Relaxed structures from a DFT study of Cu on Ga's site at the P core of the 30° Shockley partial in GaP (F-43m)

They can include metastable forms and reference structures, such as a clean host or a free molecule. Learned potentials proposed many of the starting structures, and made any amorphous part.

The defect in the dipole's cell (CuGa287P288, charge +1, net moment 1 μB), relaxed in r2SCAN:
576
Lattice="20.6184 -18.908 0.9328 19.5518 18.908 -0.8187 0 0 15.4207" pbc="T T T"
P 12.013 9.028 -0.35
Ga 27.617 9.838 -0.271
P 16.52 5.879 -0.183
Ga 25.427 6.685 -0.188
P 18.733 9.026 -0.16
P 25.407 9.036 -0.195
Ga 14.254 9.81 -0.234
Ga 20.96 9.813 -0.151
P 14.283 12.183 -0.212
P 21.063 2.741 -0.063
Ga 23.271 3.535 -0.082
P 23.217 5.891 -0.14
Ga 18.748 6.664 -0.146
P 20.968 12.174 -0.12
Ga 16.526 12.963 -0.136
Ga 23.19 12.963 -0.143
P 16.589 15.33 -0.058
P 23.215 15.32 -0.071
Ga 14.55 0.353 0.026
Ga 18.835 16.131 -0.027
P 12.401 -0.499 0.069
Ga 21.176 0.384 0.055
Ga 25.827 -2.757 0.246
Ga 12.508 -2.811 0.307
P 28.167 -6.681 0.392
P 30.424 -3.465 0.404
Ga 10.313 -6.042 0.456
Ga 30.406 -5.864 0.485
P 10.349 -3.736 0.47
P 8.07 -6.735 0.577
Ga 5.871 -2.783 0.695
Ga 32.694 -2.742 0.801
P 5.903 -0.412 0.838
Ga 3.76 0.422 0.93
P 39.627 -0.406 1.047
Ga 37.428 0.403 1.096
P 32.902 -0.376 1.168
P 4.057 2.771 1.152
Ga 6.333 3.535 1.214
P 6.384 5.899 1.316
Ga 33.193 3.637 1.424
P 33.206 5.974 1.47
Ga 8.646 6.637 1.485
P 10.977 2.668 1.595
P 30.973 2.917 1.626
P 13.155 5.874 1.646
Ga 28.75 6.742 1.619
P 28.743 9.081 1.637
Ga 10.893 9.836 1.554
P 9.2 -0.606 1.656
Ga 13.197 3.504 1.709
P 26.554 5.912 1.732
Ga 15.389 6.663 1.729
P 15.381 9.031 1.708
Ga 24.293 9.816 1.741
P 17.709 2.74 1.831
P 24.397 2.748 1.85
Ga 19.93 3.525 1.85
Ga 26.591 3.559 1.791
P 19.875 5.884 1.791
Ga 22.096 6.671 1.787
P 22.074 9.029 1.774
Ga 17.616 9.813 1.763
P 17.635 12.179 1.794
P 24.292 12.17 1.769
Ga 19.867 12.967 1.817
P 19.917 15.329 1.894
Ga 22.148 16.13 1.883
P 15.629 -0.408 2.015
P 22.324 -0.405 1.985
P 28.924 -0.396 1.969
Ga 11.318 0.337 1.962
Ga 17.84 0.385 1.985
Ga 24.526 0.393 1.961
Ga 30.977 0.64 2.013
P 18.011 -16.139 2.106
Ga 20.242 -15.342 2.079
P 20.236 -3.544 2.111
Ga 15.776 -2.76 2.138
Ga 22.456 -2.763 2.117
P 20.299 -12.982 2.159
Ga 15.876 -12.167 2.215
Ga 22.534 -12.199 2.171
P 15.872 -9.818 2.244
P 22.552 -9.835 2.201
Ga 24.79 -9.059 2.245
Ga 18.095 -9.038 2.202
P 18.07 -6.683 2.188
P 24.781 -6.692 2.223
Ga 20.293 -5.901 2.174
P 13.582 -3.579 2.243
P 26.979 -3.54 2.212
Ga 13.617 -5.925 2.273
Ga 27.017 -5.91 2.294
Ga 9.193 -2.888 2.324
Ga 29.215 -2.746 2.269
P 29.279 -9.881 2.387
Ga 11.418 -9.061 2.373
P 11.404 -6.719 2.403
P 31.532 -6.683 2.444
Ga 6.956 -5.957 2.518
Ga 33.784 -5.932 2.64
P 6.974 -3.611 2.571
Ga 7.215 0.382 2.648
P 33.838 -3.56 2.715
Ga 36.105 -2.785 2.811
P 2.724 -0.409 2.861
Ga 0.531 0.404 2.907
P 36.324 -0.419 3.009
Ga 34.154 0.404 3.073
P 7.495 2.706 3.132
P 34.259 2.775 3.308
P 9.774 5.819 3.448
Ga 32.1 6.739 3.42
Ga 9.787 3.422 3.452
P 29.861 6.024 3.544
P 12.014 9.03 3.508
Ga 29.855 3.708 3.554
Ga 12.011 6.644 3.55
Ga 14.255 9.813 3.624
Ga 27.629 9.842 3.583
P 14.278 12.187 3.647
P 14.344 2.732 3.688
P 27.711 2.773 3.715
Ga 16.576 3.52 3.742
P 16.522 5.883 3.675
P 23.223 5.893 3.714
Ga 18.751 6.668 3.711
Ga 25.434 6.692 3.666
P 18.736 9.03 3.694
P 25.414 9.044 3.659
Ga 20.964 9.818 3.705
P 20.978 12.181 3.734
Ga 16.521 12.963 3.723
Ga 23.204 12.972 3.712
P 21.068 2.743 3.788
Ga 23.276 3.536 3.771
P 16.576 15.328 3.807
P 23.256 15.335 3.782
Ga 18.818 16.127 3.834
P 19 -0.403 3.908
P 25.614 -0.408 3.924
Ga 14.471 0.381 3.925
Ga 21.205 0.388 3.9
Ga 27.788 0.409 3.876
P 21.331 -16.139 4.002
Ga 23.575 -15.343 4.017
Ga 19.115 -2.759 4.03
P 12.235 -0.424 4.037
Ga 16.925 -15.332 4.053
P 16.967 -12.974 4.127
P 23.642 -12.983 4.102
Ga 19.194 -12.188 4.095
P 19.203 -9.829 4.126
Ga 21.432 -9.048 4.125
P 21.414 -6.688 4.11
Ga 16.957 -5.904 4.119
Ga 23.645 -5.912 4.136
P 23.591 -3.55 4.067
P 16.906 -3.549 4.06
Ga 12.446 -2.771 4.148
Ga 25.817 -2.764 4.105
Ga 25.888 -12.208 4.165
P 25.915 -9.839 4.186
Ga 14.765 -9.046 4.187
P 14.743 -6.699 4.184
P 28.169 -6.681 4.246
P 12.547 -9.834 4.268
Ga 28.161 -9.066 4.289
Ga 10.263 -5.894 4.323
Ga 30.41 -5.869 4.339
P 10.225 -3.511 4.342
P 30.434 -3.471 4.257
P 8.063 -6.717 4.433
Ga 5.939 -2.79 4.544
Ga 32.716 -2.767 4.639
P 6.179 -0.423 4.647
Ga 3.938 0.395 4.753
P 39.575 -0.41 4.922
P 33.015 -0.411 4.984
Ga 37.385 0.406 4.977
Ga 30.966 0.638 4.95
P 4.089 2.758 4.996
Ga 6.353 3.525 5.056
P 6.394 5.894 5.16
Ga 33.203 3.635 5.259
P 33.209 5.972 5.328
Ga 8.648 6.645 5.339
P 30.989 2.902 5.431
Ga 10.894 9.841 5.41
P 10.942 2.665 5.493
P 13.148 5.867 5.51
Ga 28.748 6.748 5.495
P 28.743 9.085 5.5
Ga 13.191 3.494 5.586
Ga 26.587 3.563 5.634
P 19.881 5.888 5.645
P 26.551 5.916 5.59
Ga 15.387 6.659 5.587
Ga 22.1 6.673 5.64
P 15.38 9.027 5.563
P 22.076 9.03 5.629
Ga 17.616 9.811 5.618
Ga 24.294 9.815 5.596
P 17.638 12.176 5.647
P 24.29 12.167 5.629
P 17.725 2.745 5.688
P 24.394 2.749 5.708
Ga 19.942 3.53 5.705
Ga 19.87 12.967 5.669
P 19.924 15.33 5.741
Ga 22.155 16.135 5.725
P 15.676 -0.407 5.826
P 29.028 -0.365 5.785
Ga 17.875 0.389 5.813
Ga 24.511 0.393 5.839
Ga 20.233 -15.338 5.939
P 22.313 -0.406 5.854
P 18.001 -16.138 5.967
P 20.295 -12.979 6.015
Ga 22.529 -12.191 6.028
P 18.07 -6.683 6.05
Ga 20.293 -5.902 6.033
P 20.236 -3.544 5.972
Ga 15.783 -2.762 5.975
Ga 22.455 -2.763 5.976
Ga 11.188 0.36 6.046
Ga 15.878 -12.167 6.072
P 15.873 -9.818 6.107
P 22.552 -9.829 6.056
Ga 24.79 -9.053 6.102
Ga 18.096 -9.038 6.06
P 24.785 -6.686 6.078
Ga 13.621 -5.918 6.11
Ga 27.023 -5.902 6.147
P 13.579 -3.564 6.056
P 26.992 -3.529 6.063
Ga 29.229 -2.721 6.111
P 29.281 -9.876 6.241
Ga 11.42 -9.065 6.197
P 11.41 -6.723 6.199
P 31.531 -6.679 6.302
Ga 6.954 -5.965 6.385
Ga 9.166 -2.881 6.392
Ga 33.781 -5.923 6.501
P 6.955 -3.621 6.464
P 33.826 -3.548 6.586
Ga 36.092 -2.773 6.674
P 2.759 -0.402 6.654
Ga 0.559 0.404 6.718
Ga 7.089 0.406 6.696
P 36.253 -0.402 6.89
Ga 34.061 0.448 6.977
P 7.463 2.737 7.009
P 9.166 -0.59 7.078
P 34.239 2.799 7.172
Ga 9.766 3.452 7.345
P 9.765 5.84 7.308
Ga 32.093 6.749 7.276
Ga 29.87 3.62 7.397
P 29.876 5.967 7.394
Ga 12.008 6.653 7.411
P 12.015 9.036 7.362
Ga 27.62 9.839 7.441
P 14.372 2.738 7.547
P 16.531 5.893 7.531
Ga 25.429 6.686 7.523
P 25.41 9.038 7.515
Ga 14.258 9.814 7.478
P 14.285 12.187 7.499
P 21.066 2.743 7.648
P 27.704 2.784 7.566
Ga 16.593 3.535 7.596
Ga 23.274 3.537 7.628
P 23.219 5.892 7.571
Ga 18.759 6.673 7.566
P 18.738 9.033 7.551
Ga 20.964 9.817 7.56
P 20.97 12.177 7.591
Ga 16.528 12.965 7.575
Ga 23.192 12.963 7.569
P 23.216 15.321 7.64
Ga 27.87 0.441 7.69
P 16.59 15.331 7.653
Ga 18.836 16.132 7.685
P 21.341 -16.139 7.848
P 18.976 -0.399 7.773
P 25.675 -0.397 7.765
Ga 14.631 0.392 7.76
Ga 21.184 0.386 7.762
Ga 16.918 -15.332 7.913
Ga 23.585 -15.345 7.861
P 23.645 -12.984 7.948
P 16.891 -3.543 7.917
P 23.6 -3.544 7.921
Ga 19.104 -2.756 7.886
P 12.474 -0.435 7.864
P 16.966 -12.975 7.985
Ga 19.194 -12.188 7.952
Ga 25.892 -12.215 8.015
P 19.206 -9.83 7.982
P 25.916 -9.843 8.039
Ga 14.752 -9.034 8.042
Ga 21.435 -9.047 7.982
P 14.726 -6.68 8.042
P 21.42 -6.686 7.965
Ga 16.947 -5.898 7.975
Ga 23.65 -5.907 7.991
Ga 12.502 -2.798 8.003
Ga 25.827 -2.757 7.955
P 12.528 -9.81 8.126
Ga 28.16 -9.063 8.143
P 28.167 -6.679 8.1
P 30.424 -3.464 8.114
Ga 10.32 -6.045 8.171
Ga 30.406 -5.863 8.195
P 10.352 -3.735 8.184
P 8.073 -6.732 8.288
Ga 5.872 -2.786 8.408
Ga 32.694 -2.742 8.512
P 5.914 -0.411 8.548
Ga 3.766 0.423 8.64
P 39.628 -0.406 8.759
Ga 37.428 0.403 8.807
P 32.901 -0.376 8.879
P 4.06 2.772 8.86
Ga 6.335 3.537 8.93
P 6.384 5.902 9.024
Ga 33.192 3.637 9.135
P 33.207 5.974 9.181
Ga 8.64 6.657 9.201
P 9.236 -0.59 9.345
P 10.98 2.695 9.33
P 30.973 2.918 9.337
Ga 28.751 6.747 9.331
P 28.746 9.087 9.349
Ga 10.894 9.842 9.266
Ga 13.208 3.519 9.437
P 13.159 5.886 9.362
P 26.555 5.915 9.444
Ga 15.394 6.671 9.443
P 15.384 9.037 9.42
P 17.723 2.747 9.55
Ga 26.592 3.561 9.502
P 19.881 5.89 9.503
Ga 22.101 6.676 9.499
P 22.078 9.034 9.485
Ga 17.619 9.817 9.475
Ga 24.297 9.821 9.452
P 17.637 12.182 9.505
P 24.298 12.176 9.48
Ga 19.869 12.969 9.528
P 24.398 2.75 9.561
Ga 19.94 3.532 9.564
P 19.921 15.332 9.605
Ga 22.152 16.132 9.595
P 15.669 -0.4 9.734
P 22.326 -0.404 9.696
P 28.923 -0.395 9.68
Ga 17.869 0.392 9.7
Ga 24.528 0.394 9.672
Ga 30.976 0.641 9.725
P 18.012 -16.14 9.817
Ga 20.242 -15.341 9.79
P 20.238 -3.543 9.822
Ga 15.78 -2.754 9.845
Ga 22.457 -2.761 9.828
Ga 11.343 0.375 9.756
P 20.299 -12.982 9.869
Ga 15.877 -12.166 9.926
Ga 22.534 -12.198 9.882
P 22.553 -9.835 9.912
Ga 18.096 -9.037 9.912
P 18.072 -6.683 9.899
P 24.781 -6.691 9.934
Ga 20.294 -5.901 9.884
P 26.979 -3.539 9.922
P 15.873 -9.817 9.954
Ga 24.79 -9.057 9.956
Ga 13.614 -5.898 9.983
Ga 27.017 -5.909 10.004
P 13.573 -3.541 9.954
Ga 9.203 -2.872 10.04
Ga 29.215 -2.745 9.979
P 29.277 -9.867 10.096
Ga 11.42 -9.053 10.087
P 11.406 -6.708 10.121
P 31.533 -6.679 10.155
Ga 6.962 -5.949 10.23
P 6.983 -3.602 10.283
Ga 33.785 -5.929 10.351
P 33.839 -3.558 10.426
Ga 7.23 0.395 10.356
Ga 36.106 -2.784 10.522
P 2.733 -0.407 10.572
Ga 0.536 0.404 10.617
P 36.324 -0.418 10.72
Ga 34.154 0.403 10.783
P 7.504 2.718 10.838
P 34.26 2.775 11.018
Ga 32.1 6.741 11.131
Ga 9.795 3.45 11.204
P 9.768 5.842 11.15
P 12.014 9.035 11.219
Ga 29.855 3.71 11.265
P 29.862 6.025 11.254
Ga 12.007 6.65 11.266
Ga 14.255 9.815 11.336
Ga 27.633 9.853 11.295
P 14.348 2.736 11.402
P 27.711 2.774 11.426
P 16.524 5.887 11.387
P 23.226 5.896 11.426
Ga 18.753 6.671 11.422
Ga 25.437 6.697 11.377
P 18.738 9.033 11.405
P 25.418 9.051 11.37
Ga 20.966 9.821 11.416
P 14.279 12.189 11.359
P 20.982 12.184 11.445
Ga 16.522 12.964 11.435
Ga 23.208 12.976 11.424
P 21.072 2.745 11.502
Ga 16.574 3.525 11.455
Ga 23.278 3.539 11.483
P 16.577 15.329 11.517
P 23.265 15.339 11.493
Ga 18.82 16.128 11.544
P 19.008 -0.401 11.627
P 25.614 -0.408 11.635
Ga 14.471 0.378 11.621
Ga 21.21 0.389 11.615
Ga 27.787 0.409 11.587
P 21.333 -16.138 11.712
Ga 23.577 -15.344 11.727
Ga 19.115 -2.758 11.74
Ga 16.925 -15.332 11.763
P 16.968 -12.974 11.837
P 23.643 -12.982 11.812
Ga 19.195 -12.188 11.805
P 19.204 -9.829 11.836
Ga 21.433 -9.048 11.836
P 21.415 -6.687 11.821
Ga 16.957 -5.9 11.828
Ga 23.645 -5.911 11.847
P 16.905 -3.547 11.77
P 23.591 -3.55 11.778
Ga 25.817 -2.764 11.816
P 12.247 -0.343 11.827
Ga 25.889 -12.208 11.877
P 25.915 -9.838 11.897
Ga 14.764 -9.039 11.893
P 14.742 -6.691 11.888
Ga 12.45 -2.694 11.873
P 12.548 -9.832 11.979
Ga 28.16 -9.062 12.002
P 28.169 -6.678 11.957
Ga 10.268 -5.861 12.039
P 30.434 -3.47 11.968
P 8.071 -6.703 12.145
Ga 30.41 -5.867 12.05
P 10.236 -3.473 12.063
Ga 5.949 -2.78 12.259
Ga 32.716 -2.766 12.35
P 6.199 -0.417 12.361
Ga 3.953 0.396 12.465
P 39.577 -0.41 12.631
P 33.015 -0.41 12.695
Ga 37.386 0.406 12.687
Ga 30.966 0.638 12.659
P 4.089 2.759 12.705
Ga 6.353 3.521 12.766
P 6.396 5.893 12.869
Ga 33.204 3.634 12.968
P 33.21 5.972 13.037
P 10.889 2.567 13.149
P 30.989 2.902 13.14
Ga 8.65 6.648 13.051
Ga 10.894 9.842 13.121
P 13.133 5.839 13.216
Ga 28.748 6.749 13.205
P 28.744 9.087 13.21
Ga 13.113 3.445 13.277
Ga 26.588 3.563 13.345
P 26.552 5.916 13.3
Ga 15.371 6.644 13.296
P 15.375 9.018 13.273
P 22.078 9.033 13.339
Ga 17.612 9.806 13.329
Ga 24.297 9.822 13.307
P 24.298 12.177 13.34
P 17.721 2.743 13.399
P 24.395 2.749 13.419
Ga 19.938 3.529 13.416
P 19.881 5.888 13.356
Ga 22.1 6.675 13.351
P 17.636 12.173 13.357
Ga 19.869 12.965 13.379
Ga 22.156 16.136 13.435
P 15.669 -0.408 13.534
P 29.028 -0.365 13.495
Ga 17.866 0.387 13.527
P 19.925 15.329 13.451
Ga 20.235 -15.338 13.649
P 22.313 -0.405 13.569
Ga 24.511 0.393 13.552
P 18.002 -16.137 13.677
P 20.296 -12.979 13.726
Ga 22.53 -12.191 13.738
Ga 20.292 -5.902 13.743
P 20.234 -3.544 13.683
Ga 15.775 -2.76 13.684
Ga 22.454 -2.763 13.687
Ga 15.879 -12.166 13.78
P 15.872 -9.817 13.813
P 22.553 -9.83 13.767
Ga 24.791 -9.053 13.813
Ga 18.095 -9.037 13.77
P 18.069 -6.682 13.759
P 24.785 -6.686 13.789
Ga 13.62 -5.911 13.814
P 13.575 -3.563 13.763
P 26.992 -3.529 13.775
Ga 29.229 -2.721 13.822
Cu 11.145 0.33 13.755
Ga 11.419 -9.059 13.906
P 11.409 -6.718 13.907
Ga 27.023 -5.902 13.859
P 29.28 -9.873 13.952
P 31.531 -6.678 14.013
Ga 6.963 -5.944 14.097
Ga 9.186 -2.8 14.115
Ga 33.78 -5.923 14.212
P 6.977 -3.597 14.179
P 33.827 -3.547 14.297
Ga 36.092 -2.773 14.384
P 2.761 -0.401 14.361
Ga 0.561 0.404 14.426
Ga 7.117 0.394 14.424
P 36.254 -0.402 14.599
Ga 34.062 0.448 14.687
P 7.452 2.734 14.719
P 9.221 -0.512 14.824
P 34.24 2.8 14.882
Ga 9.769 3.414 14.993
P 9.764 5.819 15.011
Ga 32.093 6.748 14.984
Ga 29.871 3.619 15.106
P 29.876 5.966 15.103
Ga 12.001 6.642 15.112
P 14.339 2.71 15.237
P 27.704 2.783 15.276
Ga 16.56 3.516 15.298
Ga 27.871 0.44 15.4
P 18.967 -0.401 15.487
P 25.676 -0.398 15.477
P 21.341 -16.139 15.558
Ga 16.919 -15.331 15.623
Ga 23.586 -15.346 15.571
P 16.887 -3.543 15.627
P 23.6 -3.545 15.632
Ga 19.1 -2.757 15.596
P 16.966 -12.974 15.694
P 23.646 -12.985 15.659
Ga 19.194 -12.188 15.662
Ga 25.895 -12.218 15.724
P 19.206 -9.829 15.692
P 25.917 -9.845 15.75
Ga 14.753 -9.036 15.749
Ga 21.435 -9.047 15.692
P 14.726 -6.685 15.745
P 21.419 -6.686 15.676
Ga 16.944 -5.898 15.685
Ga 23.649 -5.908 15.701
P 12.528 -9.812 15.833
Ga 28.161 -9.066 15.856
